DFT results

formula; space group; system; functional; remark; result
a free-standing (111) film of 5 cation layers cut from cubic P-43m HfO2; -; at -6% biaxial strain, bare, held to its symmetry; one-shot HSE06 on r²SCAN+rVV10 orbitals and geometries; not checked against measurements; energy of the corresponding bulk at the same strain with respect to unstrained monoclinic (P21/c) bulk 334.0 meV per cation
gaseous Hf(SiCl3)Cl2; -; name: dichloro(trichlorosilyl)hafnium; ωB97M-V//ωB97X-D3(BJ); not checked against measurements; adiabatic electron affinity (EA_a) 2.08 eV
ZnO; -; As_O defect, charge 0, spin 1/2, about Cs symmetry, nucleus: O with 4 Zn at 1.97 to 1.99 Å, 3.33 Å from the atom with the most spin, mean of 2 alike; HSE06; -; "isotropic hyperfine parameter a for ¹⁷O -14.2 MHz; anisotropic part b of the ¹⁷O hyperfine interaction (A∥ = a_iso + 2b) -5.36 MHz; electric quadrupole interaction constant eQV_zz/h of O-17 -0.75 MHz; asymmetry parameter of the electric-field-gradient (EFG) tensor 0.85; Voronoi spin population of the atom 0.032 electrons; net s-electron spin within the atom's projector augmented-wave sphere 0.002 electrons"
clean Rh(111); -; "surface Rh atom (bonded to 9 Rh, and to O of the adsorbate; 0.1 Å above the adsorbate-free surface's top heavy atom) beside intact adsorbed EtOH, surface concentration Γ = 1.01 nm⁻²"; RPBE ΔSCF on r²SCAN+rVV10 geometries; -; "rhodium 3d5/2 electron binding energy below the Fermi level after calibration against a single experimental peak 306.99 eV; ΔBE(Rh 3d5/2) vs. the substrate peak -0.23 eV"
amorphous In-Zn mixed oxide with a molar In-to-Zn ratio of 1:2; -; "O atom (bonded to 1 In and 3 Zn; 2.94 Å from the defect) at an O vacancy (charge 0; the missing O was bonded to 2 In and 2 Zn; nearest metals In at 2.0 Å, Zn at 2.0 Å, Zn at 2.1 Å, In at 2.4 Å and Zn at 3.4 Å)"; r²SCAN; "such values missed their lab check; a learned potential made the glass; it may ionize in a larger cell"; "electric quadrupole coupling constant C_Q of the O-17 nucleus -4.12 MHz; EFG tensor asymmetry 0.87"
Ni(CH3CH(CH2)CH3)Cl adsorbed on Al/Ni-terminated NiAl(110); -; -; rev-vdW-DF2; -; "shortest Ni-Al distance (adsorbate Ni, surface Al) 2.39 angstrom; shortest bond between an Ni atom of the adsorbate and an Ni atom of the surface 2.49 angstrom; shortest C-Al distance (adsorbate C, surface Al) 2.35 angstrom; shortest Cl-Al distance (adsorbate Cl, surface Al) 2.34 angstrom; Ni–C bond length in the adsorbate 1.94 angstrom; internal C-C bond length of the adsorbate 1.53 angstrom"
a-Si3N4 with an areal density of 4.3 per nm² for NH2 and 4.3 per nm² for NH; -; "reaction N-H* + Ru(tmm)(CO)3 → N-Ru(CO)3(tmm·H)* (Ru(tmm)(CO)3 = tricarbonyl(trimethylenemethane)ruthenium) at a full inhibitor layer of acetylacetone (enol) (bound by Hacac + NH2* → C5H7O2* + NH3; 3.4 per nm²), less one molecule per cell,, 1.16 nm² supercell, gas pressure 10 Pa"; transition-state theory on r²SCAN+rVV10; "not checked against measurements; its edge-sharing tetrahedra may be unusually reactive; one patch of a glass that a learned potential made; other bonds change too; the product can fall back, so it assumes a further step that takes 1 s; the slab has a lower form; with estimated vibrations"; "log10 of the net rate per site in s⁻¹ at 150 °C, ignoring competing reactions -26.1; log10 of the net rate per site in s⁻¹ at 250 °C, ignoring competing reactions -21.6; log10 of the net rate per site in s⁻¹ at 350 °C, ignoring competing reactions -20.2"
rutile SnO2; P42/mnm; Zn on Sn's site, charge -2, no free-carrier scattering, 1e20 defects/cm³, averaged over directions; PBEsol (partly with r²SCAN force constants) + T-matrix and Boltzmann transport; "the same calculation in r2SCAN missed its lab check on dopants that give free carriers; the change in the bonds probably reaches beyond the atoms calculated"; lattice thermal conductivity κ_L at 300 K in the mass-only approximation for defect scattering 35.6 W/(m·K)
non-polar Pbcn phase of Hf0.5Zr0.5O2 with 12.5% of the cations replaced by In and 12.5% by Ta; -; fully relaxed Hf12Zr12In4Ta4O64 supercell, one special quasi-random structure; r²SCAN+rVV10; not checked against measurements; ΔE relative to the polar Pca2_1 phase 39.4 meV per formula unit
O2 molecule at an interstitial site in amorphous InGaZnO with an In:Ga:Zn ratio of 1:3:6; -; site adjoining a void, optimized at q = 0 to O2 of spin multiplicity 3, one O with a 2.43 Å bond to Zn, the other with no M–O bond, ε_F at the CBM, chemical potential from O2 gas; HSE06 (relaxed in HSE06); "a learned potential made the glass; not checked against measurements, and a related check on crystals missed; without dispersion; one site in one model"; "energy of formation for charge state 0 0.99 eV; energy of formation for charge state -1 0.02 eV; energy of formation for charge state -2 -0.31 eV"
short-circuited metal-insulator-metal stack (metal: Mo(110), insulator: wurtzite AlN(0001)); -; 8 cation planes thick, bcc Mo strained to fit the film, abrupt single-domain model, polarized from bottom to top, with one N moved from the film's outermost layer into the electrode at the bottom interface, one per 42 Å², neutral cell, planes counted from the interface that the polarization points away from; r²SCAN+rVV10; not checked against measurements; "mean QTAIM charge of the cations in cation plane 7 2.39 e; mean QTAIM charge of the cations in cation plane 8 2.14 e"
amorphous 1:1:4 indium-gallium-zinc oxide; -; "O atom (bonded to 4 Zn; 3.66 Å from the defect) at an O vacancy (charge +2; the missing O was bonded to 1 Ga and 3 Zn; nearest metals Zn at 2.2 Å, Zn at 2.4 Å, Ga at 2.4 Å, Zn at 2.6 Å and Ga at 3.1 Å)"; HSE06 on r²SCAN geometries; "such values missed their lab check; a learned potential made the glass"; electric quadrupole coupling constant C_Q of the O-17 nucleus 3.02 MHz
a-SiO2 (4.1 OH/nm²); -; reaction O-H* + TiI4 → O-TiI3* + HI, 1.45 nm² supercell, gas pressure 10 Pa; transition-state theory on HSE06-D3(BJ)//r²SCAN+rVV10; "r2SCAN+rVV10 missed its lab check on sticking probabilities; a lower path may exist; one patch of a glass that a learned potential made; the slab has a lower form"; "Arrhenius activation energy of the surface reaction starting from the adsorbed state at 250 °C 0.35 eV; common logarithm of the forward reaction rate coefficient (per second, from the adsorbed state) at 250 °C 8.9; log10 of the reverse rate constant in s⁻¹ at 250 °C 6.6; log10 of the reaction probability at 250 °C -0.2"
bilayer WS2 (0° twist, sliding from AbA BcB to AbA CaC); -; under +2% biaxial strain, stacking listed bottom to top, anions in uppercase; r²SCAN+rVV10; this method missed its lab check; shear domain wall width (Frenkel-Kontorova model) 4.21 nm
reaction BCl2(OH)(g) + e⁻ → BCl2(g) + OH⁻(g); -; -; B2GP-PLYP-D3(BJ)//ωB97X-D3(BJ); not checked against measurements; E_th (thermochemical, 0 K) 4.50 eV
isolated neutral K–Cr atom pair; -; energies in the center-of-mass system, collision at zero impact parameter, lowest state found; scalar-relativistic Hartree-Fock; not checked against measurements; "closest-approach distance at 1000 eV 0.4847 angstrom; closest-approach distance at 3000 eV 0.3234 angstrom"